GGA-PBEsol gives ordered TiTa0.5Nb0.5W2 [P2/m] a bulk modulus B of 230 GPa.
PET-OMat-S (machine-learned potential) gives Ta2NbVO10 [Pm] (+1% biaxial strain in the (100) plane) a strain energy Es of 3.380 meV atom⁻¹ and a mean in-plane stress (negative in compression) of 3.897 GPa.
DFT-LDA gives Ta2NbC3 [P-6m2] (remark: doubtful: it includes the strain energy of another functional's geometry) a heat of formation of -0.21 eV per atom.
PET-OMat-S (machine-learned potential) predicts that full-Heusler NbFe2Al ((001) plane strained biaxially by -0.75%) has a strain energy Es of 2.061 meV atom⁻¹ and a mean in-plane stress (negative in compression) of -3.433 GPa.
GGA-PBE predicts that Sc2RuBiO6 [R3] (+1.5% biaxial strain in the (0001) plane) has a density of states within about 0.2 eV of the Fermi energy of 0.499 states/eV per atom, a near-EF spin polarization of -98.97 %, a highest spin moment of any atom of 0.603 μB, a strain energy Es of 3.835 meV atom⁻¹ and a mean in-plane stress (negative in compression) of 3.267 GPa.
rev-vdW-DF2 gives NbWSSe3 [P3m1] a density of states within about 0.2 eV of the Fermi energy of 0.464 states/eV per atom.
GGA-PBEsol gives ordered Sn0.75Si0.75Ge0.5C [Cm] a d_min(Ge–first shell) of 2.283 Å and a maximum first-shell Ge–neighbour separation r_max of 2.594 Å.
DFT-LDA predicts that a sheet of In3GaSe3S (-0.75% biaxial strain in its plane) (remark: doubtful) has a CBM depth below vacuum of 4.77 eV.